DFT results

formula; system; method; remark; ⁶⁷Zn NQCC (C_Q) [MHz]
non-crystalline Ga-Zn oxide of metal composition Ga:Zn = 1:2; "Zn atom (bonded to 3 O and 1 H; to 4 O without the defect; 1.97 Å from the defect) at an O vacancy holding one H (charge +1; as H on metal; the missing O was bonded to 1 Ga and 3 Zn; nearest metals Ga at 1.9 Å, Zn at 2.0 Å, Zn at 2.5 Å, Zn at 2.6 Å and Zn at 3.5 Å)"; LAK on r2SCAN geometries; "such values missed their lab check; a learned potential made the glass"; 33.8